At the DFT (LDA) level, Ta₂W₂Cu (space group I4/mmm, tetragonal) shows an E_form of 0.1 eV per atom.